Simulation summary

We ran PBE+D3(BJ) on a neutral Mo vacancy in TaMoS2Se2 [P3m1] (24-atom cell) and found that its average outward relaxation of the first-neighbor shell around the defect is 0.000 angstrom and its largest displacement of a host atom is 0.102 angstrom.

When neutral antimony on the phosphorus site (site 3 of 3) in AlGa5P3Sb3 [No. 156] (36-atom supercell) is calculated with DFT (PBE), the average outward relaxation of the first-neighbor shell around the defect is 0.203 angstrom and the largest displacement of a host atom is 0.260 angstrom.

When a neutral silicon vacancy defect (site 1 of 7) in ordered Sn0.125Si0.875 [No. 156] (32-atom supercell) is calculated with DFT (PBEsol), the average outward relaxation of the first-neighbor shell around the defect is -0.088 angstrom and the largest displacement of a host atom is 0.398 angstrom.

When a neutral Sr vacancy in MgCu2-type SrAl2 [Fd-3m] (48-atom cell) is calculated with DFT (r2SCAN), the average outward relaxation of the first-neighbor shell around the defect is -0.021 angstrom and the largest displacement of a host atom is 0.188 angstrom.

We ran r2SCAN+D3(BJ) on a neutral tungsten vacancy defect (next to 3 S and 3 Se) in tungsten sulfoselenide [No. 187] (36-atom supercell) and found that its average outward relaxation of the first-neighbor shell around the defect is 0.014 angstrom and its largest displacement of a host atom is 0.146 angstrom.

When a neutral germanium vacancy defect (site 2 of 2) in ordered Si0.5Ge0.5 [No. 186] (32-atom supercell) is calculated with DFT (r2SCAN), the average outward relaxation of the first-neighbor shell around the defect is -0.133 angstrom and the largest displacement of a host atom is 0.173 angstrom.

We ran DFT (PBE) on a neutral barium vacancy defect in ordered Ba0.5Sr0.5Hf0.5Ti0.5O3 [No. 216] (40-atom supercell) and found that its average outward relaxation of the first-neighbor shell around the defect is 0.062 angstrom and its largest displacement of a host atom is 0.064 angstrom.

We ran DFT (PBEsol) on neutral gallium on the niobium site in niobium gallium carbide MAX phase [No. 194] (32-atom supercell) and found that its average outward relaxation of the first-neighbor shell around the defect is -0.020 angstrom and its largest displacement of a host atom is 0.046 angstrom.

When a neutral oxygen vacancy defect in NiMgO2 [No. 166] (28-atom supercell) is calculated with DFT (r2SCAN), the average outward relaxation of the first-neighbor shell around the defect is -0.013 angstrom and the largest displacement of a host atom is 0.130 angstrom.

When a neutral S-on-Se antisite in Pb2Sn2S3Se [P1] (32-atom cell) is calculated with DFT (PBEsol), the average outward relaxation of the first-neighbor shell around the defect is -0.058 angstrom and the largest displacement of a host atom is 0.070 angstrom.

When neutral selenium on the sulfur site in WNbSSe3 [No. 156] (24-atom supercell) is calculated with PBE+D3(BJ), the average outward relaxation of the first-neighbor shell around the defect is 0.029 angstrom and the largest displacement of a host atom is 0.029 angstrom.

When a neutral Lu-on-Ni antisite in half-Heusler LuNiBi [F-43m] (24-atom cell) is calculated with DFT (PBEsol), the average outward relaxation of the first-neighbor shell around the defect is 0.203 angstrom and the largest displacement of a host atom is 0.337 angstrom.

When a neutral antimony vacancy defect in aluminum antimonide (32-atom supercell) is calculated with DFT (PBE), the average outward relaxation of the first-neighbor shell around the defect is -0.301 angstrom and the largest displacement of a host atom is 0.301 angstrom.

We ran DFT (r2SCAN) on a neutral aluminum vacancy defect (4-fold site) in Al4CuPt [No. 166] (24-atom supercell) and found that its average outward relaxation of the first-neighbor shell around the defect is 0.038 angstrom and its largest displacement of a host atom is 0.050 angstrom.

We ran DFT (PBEsol) on a neutral silicon vacancy defect in zirconium silicon telluride [No. 129] (24-atom supercell) and found that its average outward relaxation of the first-neighbor shell around the defect is 0.015 angstrom and its largest displacement of a host atom is 0.082 angstrom.

We ran DFT (PBEsol) on a neutral titanium vacancy defect in ordered Ba0.5Sr0.5TiO3 [No. 107] (30-atom supercell) and found that its average outward relaxation of the first-neighbor shell around the defect is 0.111 angstrom and its largest displacement of a host atom is 0.208 angstrom.

When a neutral indium vacancy defect (next to 4 As) in GaIn2As2Sb [No. 156] (24-atom supercell) is calculated with DFT (PBE), the average outward relaxation of the first-neighbor shell around the defect is -0.296 angstrom and the largest displacement of a host atom is 0.319 angstrom.

We ran DFT (PBE) on neutral platinum on the bismuth site in BiPtHf [No. 107] (27-atom supercell) and found that its average outward relaxation of the first-neighbor shell around the defect is -0.033 angstrom and its largest displacement of a host atom is 0.245 angstrom.

When a neutral germanium vacancy defect in ordered Ge0.25Si0.75 [No. 115] (64-atom supercell) is calculated with DFT (PBEsol), the average outward relaxation of the first-neighbor shell around the defect is -0.385 angstrom and the largest displacement of a host atom is 0.462 angstrom.

We ran DFT (PBEsol) on a neutral cadmium vacancy defect in chalcopyrite cadmium tin arsenide (32-atom supercell) and found that its average outward relaxation of the first-neighbor shell around the defect is -0.366 angstrom and its largest displacement of a host atom is 0.387 angstrom.

When a neutral zirconium vacancy defect (site 1 of 4) in Zr4HfC2N3 [No. 8] (30-atom supercell) is calculated with DFT (PBE), the average outward relaxation of the first-neighbor shell around the defect is 0.112 angstrom and the largest displacement of a host atom is 0.128 angstrom.

When a neutral gallium vacancy defect in AlGaScN3 [No. 44] (30-atom supercell) is calculated with DFT (PBE), the average outward relaxation of the first-neighbor shell around the defect is 0.122 angstrom and the largest displacement of a host atom is 0.172 angstrom.

We ran DFT (r2SCAN) on a neutral molybdenum vacancy defect in ordered W0.5Mo0.5N [No. 26] (32-atom supercell) and found that its average outward relaxation of the first-neighbor shell around the defect is 0.004 angstrom and its largest displacement of a host atom is 0.142 angstrom.

We ran DFT (PBE) on neutral tantalum on the tungsten site in WTaN2 [No. 44] (32-atom supercell) and found that its average outward relaxation of the first-neighbor shell around the defect is 0.006 angstrom and its largest displacement of a host atom is 0.011 angstrom.

When a neutral arsenic vacancy defect (next to 4 In) in ordered In0.5Ga0.5As [No. 160] (32-atom supercell) is calculated with DFT (PBE), the average outward relaxation of the first-neighbor shell around the defect is -0.207 angstrom and the largest displacement of a host atom is 0.528 angstrom.

We ran DFT (PBEsol) on a neutral Co-on-Be antisite in BeCo2Si [Fm-3m] (32-atom cell) and found that its average outward relaxation of the first-neighbor shell around the defect is 0.045 angstrom and its largest displacement of a host atom is 0.045 angstrom.

We ran DFT (PBE) on a neutral Sn vacancy in SnPbSi6 [R3m] (32-atom cell) and found that its average outward relaxation of the first-neighbor shell around the defect is -0.473 angstrom and its largest displacement of a host atom is 1.331 angstrom.

When neutral germanium on the silicon site (4-fold site) in ordered Ge1.5Si1.5N4 [No. 166] (28-atom supercell) is calculated with DFT (r2SCAN), the average outward relaxation of the first-neighbor shell around the defect is 0.068 angstrom and the largest displacement of a host atom is 0.079 angstrom.

When a neutral aluminum vacancy defect (site 2 of 3) in ordered Ga0.4Al0.6As [No. 8] (30-atom supercell) is calculated with DFT (r2SCAN), the average outward relaxation of the first-neighbor shell around the defect is -0.181 angstrom and the largest displacement of a host atom is 0.183 angstrom.

When neutral gallium on the indium site in Ga2InSb3 [No. 156] (24-atom supercell) is calculated with DFT (PBE), the average outward relaxation of the first-neighbor shell around the defect is -0.115 angstrom and the largest displacement of a host atom is 0.141 angstrom.

When a neutral tellurium vacancy defect (site 4 of 6) in Zn5MgTe6 [No. 1] (24-atom supercell) is calculated with DFT (PBEsol), the average outward relaxation of the first-neighbor shell around the defect is -0.079 angstrom and the largest displacement of a host atom is 0.919 angstrom.

When a neutral cesium vacancy defect in rock-salt cesium bromide (32-atom supercell) is calculated with DFT (PBEsol), the average outward relaxation of the first-neighbor shell around the defect is 0.155 angstrom and the largest displacement of a host atom is 0.155 angstrom.